DFT (LDA) gives Zn4SSe3 (space group P-43m) a volume of 21 Å³/atom. PET-OMAD-S (machine-learned potential) gives Si2CGe (space group I-42d) a volume of 15 Å³/atom. DFT-PBEsol gives Zn2Ir3La (space group P6/mmm) a volume of 17 Å³/atom. PET-MAD-S 1.6 (machine-learned potential) gives NbZrSb (space group I4/mmm) (-2% biaxial strain parallel to (100)) a volume of 21 Å³/atom.